Simulation summary

DFT-HSE06 run on (110) silicon with HfO2 over an interlayer of SiO2, O atom (bonded to 2 Si at 1.61 to 1.62 Å with an angle of 120°; 2.4 Å into the amorphous SiO2 from the Si/SiO2 interface at the channel's upper face) in a stack (remark: one small model of the interface) finished: ground-state O partial charge from intrinsic atomic orbitals = -0.92 e